DFT results

We ran DFT-PBEsol on the (010) surface of CeSi in Pnma (5.8 Å film) and found that its density of states within about 0.2 eV of the Fermi level is 2.999 states/eV per atom, its spin polarisation near the Fermi level is 71.60 % and its largest spin moment on one atom is 0.889 μB.
We ran DFT-r2SCAN on a thin film exposing the (001) face of GeNi (thickness ~12 Å, Si replacing the outermost Ge atoms) and found that its density of states within about 0.2 eV of the Fermi level is 0.397 states/eV per atom.